DFT results

a-ZrO2/PtRh interface; r2SCAN with HSE06 band edges (remark: a learned potential made the glass; doubtful); hole barrier: 2.962 eV
a-HfO2/NiSc interface; r2SCAN with HSE06 band edges (remark: a learned potential made the glass; doubtful); hole barrier: 4.495 eV
interface between a-P0.7Ga0.3O1.89N0.21 and 4H-SiC; r2SCAN with hybrid band edges (remark: a learned potential made the glass); hole barrier: 1.432 eV
crystalline NbTaC2 on amorphous HfO2; r2SCAN with HSE06 band edges (remark: a learned potential made the glass; doubtful); hole barrier: 3.743 eV